[vdW-DF2] pyrite-type NiS₂: formation energy from the elements = -0.28 eV per atom; vs measured: formation enthalpy = -131.4 kJ/mol (298 K)
[rev-vdW-DF2] beta-K2SO4-type O₄SeTl₂: formation energy from the elements = -0.87 eV per atom; vs measured: formation enthalpy = -151 kcal/mol (298 K)